## WSi3/a-HfO2
r2SCAN with HSE06 band edges results
remark: a learned potential made the glass; doubtful
hole barrier: 3.983 eV

## TiAl/AlGaSb2(110) Schottky contact
r2SCAN meta-GGA results
interface energy: 0.94 J/m²

## P6_322 SrTa4O11(11-20)/I-42d CdGeAs2(100) heterojunction
r2SCAN+rVV10 with HSE06 band edges results
valence offset (film less substrate): -3.75 eV
conduction offset (film less substrate): 0.71 eV

## P4_2/nmc HfO2(001)/Pmc2_1 InGaN2(100) [wurtzite (11-20)] junction
r2SCAN+rVV10 results
work of separation: 1.81 J/m²
shortest distance across: 1.87 Å
interface dipole: 0.48 eV

## P4/nmm BiOCl(001) on P63/mmc Ti(10-11)
r2SCAN+rVV10 results
remark: this method missed its lab check
static permittivity of the film along the normal: 11.8

## aluminum occupying the germanium site at the interface of GeO2 grown on (111)-oriented germanium, 1.79×10¹⁴ cm⁻²
r2SCAN meta-GGA results
remark: a nearly equal site gives another shift; energies inside the insulator are largely the cost of charging the slab; an idealized interface; this method failed its lab check
energy relative to the main interface site (in place of Ge, in the interior of Ge): 3.04 eV
energy relative to the main interface site (in place of Ge, in the sixth atomic layer of Ge): 3.01 eV
energy relative to the main interface site (in place of Ge, in the third atomic layer of Ge): 2.90 eV
energy relative to the main interface site (in place of Ge, in the first atomic layer of Ge): 1.83 eV
energy relative to the main interface site (in place of Ge, in the interface): 0.00 eV
energy relative to the main interface site (in place of Ge, in the interior of GeO2): 0.90 eV

## Ge_Si substitutional impurity at the NiSi(001)∥Si(001) interface, 1.12×10¹⁴ cm⁻²
r2SCAN meta-GGA results
remark: the contact is strongly strained; an idealized interface; this method failed its lab check
energy relative to the main interface site (in place of Si, in the interior of Si): 0.06 eV
energy relative to the main interface site (in place of Si, in the seventh atomic layer of Si): 0.05 eV
energy relative to the main interface site (in place of Si, in the third atomic layer of Si): 0.02 eV
energy relative to the main interface site (in place of Si, in the second atomic layer of Si): 0.00 eV
energy relative to the main interface site (in place of Si, in the first atomic layer of Si): 0.00 eV
energy relative to the main interface site (in place of Si, in the interior of NiSi): 0.49 eV

## MoTeS/Mo0.25W0.75Se2 bilayer
r2SCAN+rVV10 with HSE06 band edges results
remark: this method failed a lab check: barrier for holes
hole barrier from the lower sheet into the upper: 0.854 eV

## Fd-3m C(100) with an I4_1md NbP(103) overlayer
r2SCAN+rVV10 with HSE06 band edges results
remark: this method failed a lab check: a barrier's change between two metals on one substrate
electron barrier: 4.30 eV
hole barrier: 1.01 eV

## IrSi/GaN(000-1) Schottky contact
r2SCAN with HSE06 band edges results
remark: this method failed its lab check
electron barrier: 0.78 eV
hole barrier: 2.38 eV

## HfGa3/ZnO(000-1) Schottky contact
r2SCAN meta-GGA results
interface energy: -1.81 J/m²

## P6_3/mmc Cr2AlC(10-10)/Cmc2_1 SrBi2Ta2O9(110) junction
r2SCAN+rVV10 results
shortest distance across: 1.82 Å
interface dipole: 0.83 eV